DFT results

Crystal & Space group & Method & Remark & Result \\
\hline
B1 ScP & - & PET-OMat-S (machine-learned potential) & without LO-TO splitting & highest zone-center phonon 272 cm⁻¹ \\
V$_{6}$GeSn$_{5}$ & #156 & r2SCAN & doubtful & formation energy 0.60 eV per atom \\
Ca$_{6}$Te$_{2}$S$_{3}$Se & #5 & MS0 & - & hole mass (harmonic mean over directions) 0.502 m_e \\
Li$_{2}$GeSe$_{3}$ & #44 & PET-OMAD-S (machine-learned potential) & - & shear modulus (Hill average) 9.91 GPa; Young's modulus (Hill average) 26.89 GPa; Poisson's ratio (Hill average) 0.357; longitudinal speed of sound in a polycrystal 3.395 km/s; transverse speed of sound in a polycrystal 1.599 km/s; elastic Debye temperature 188.1 K \\